amorphous indium gallium zinc oxide with an atomic ratio of In:Ga:Zn = 2:2:1, O atom (bonded to 1 In, 1 Ga and 2 Zn; 3.29 Å from the defect) at interstitial H (charge -1; as a hydroxyl; nearest metals Zn at 2.5 Å, Ga at 2.5 Å, In at 2.8 Å, Zn at 2.8 Å and In at 3.0 Å)
functional: r2SCAN meta-GGA
remark: not checked against measurements; a learned potential made the glass; metals trap two of the electrons, and in HSE06 such forms are almost never as stable as charge +1; without the cell's charged background, about 0.2 eV higher per unit of positive charge; with the core hole its sign may differ
initial-state ΔBE(O 1s) vs. the O mean in the defect-free film: 0.67 eV
change in the atom's initial-state O 1s binding energy on introducing the defect: -0.24 eV

amorphous InGaZnO4 (cooled at 270 K/ps), O atom (bonded to 2 In, 1 Ga and 1 Zn; 3.47 Å from the defect) at an O vacancy holding one H (charge +1; as H on metal; the missing O was bonded to 2 In and 2 Ga; nearest metals Ga at 1.9 Å, In at 2.2 Å, Ga at 2.6 Å, In at 2.8 Å and In at 3.5 Å)
functional: r2SCAN meta-GGA
remark: not checked against measurements; a learned potential made the glass; without the cell's charged background, about 0.2 eV higher per unit of positive charge; with the core hole its sign may differ
initial-state ΔBE(O 1s) vs. the O mean in the defect-free film: 0.46 eV
change in the atom's initial-state O 1s binding energy on introducing the defect: -0.11 eV

non-crystalline In2O3, O atom (bonded to 4 In; 3.77 Å from the defect) at interstitial H (charge +1; as a hydroxyl; nearest metals In at 2.5 Å, In at 2.6 Å, In at 2.7 Å, In at 2.7 Å and In at 2.7 Å)
functional: r2SCAN meta-GGA
remark: not checked against measurements; a learned potential made the glass; without the cell's charged background, about 0.2 eV higher per unit of positive charge; with the core hole its sign may differ
initial-state ΔBE(O 1s) vs. the O mean in the defect-free film: 0.35 eV
change in the atom's initial-state O 1s binding energy on introducing the defect: 0.36 eV

amorphous In-Zn oxide (In:Zn = 2:1), O atom (bonded to 3 In; 3.55 Å from the defect) at an O vacancy holding one H (charge +1; as H on metal; the missing O was bonded to 3 In; nearest metals In at 1.8 Å, In at 2.1 Å, In at 3.5 Å, In at 3.6 Å and In at 3.6 Å)
functional: r2SCAN meta-GGA
remark: not checked against measurements; a learned potential made the glass; includes a lasting rearrangement of the glass; without the cell's charged background, about 0.2 eV higher per unit of positive charge; with the core hole its sign may differ
initial-state ΔBE(O 1s) vs. the O mean in the defect-free film: -0.36 eV
change in the atom's initial-state O 1s binding energy on introducing the defect: 0.04 eV